Computed values

aqueous OH⁻ attack on the Si-H bond of the silicon native oxide model cluster Si(OSiH3)2(SiH3)-H in the presence of N(CH3)4⁺, 3 further explicit waters, etchant at 1 mol/L, its parts already together, associative path / LC-ωPBE-D3(BJ)/SMD//B3LYP-D4 (remark: this method missed its lab check) / free energy of the pre-reaction complex with respect to the isolated reactants at 25 °C 24.9 kJ mol⁻¹ / relative Gibbs energy of TS1 (Si-O bond forming and H transfer, 25 °C, separated reactants taken as zero) 34.2 kJ mol⁻¹ / G_rel of the 1st intermediate (adduct, T = 25 °C, referenced to separated reactants) -10.1 kJ mol⁻¹ / Gibbs energy of the Si–H cleavage transition state (TS2) at 25 °C measured from the reactants at infinite separation 17.3 kJ mol⁻¹ / Gibbs energy of the 2nd intermediate with respect to the infinitely separated reactants at 25 °C (bond ruptured, new group attached to the centre) 7.4 kJ mol⁻¹ / Gibbs free energy of the product complex relative to the separated reactants at 25 °C -105.8 kJ mol⁻¹
the gas-phase reaction Mo(CO)5 + SiH(OSiH3)3 → MoH(Si(OSiH3)3)(CO)5, second reactant: a molecular model of a hydride; surface modeled: silica / ωB97M-V//ωB97X-D3(BJ) (remark: not checked against measurements; the saddle lies below the product; a lower saddle may exist; part of the path wasn't followed, so the barrier may be higher) / ΔH‡(298 K) from separated reactants on the singlet surface -86.4 kJ mol⁻¹